Calculated properties

formula, symmetry, system, theory, result
ZrTiO4, Cmmm, applied [100]–[001] shear of +2.25%, GGA-PBE, ΔE vs. the undeformed cell 2.384 meV/atom; shear stress τ 2.882 GPa
Sr2BiNbO6, I4/m, -, GGA-PBE, calculated bandgap 2.11 eV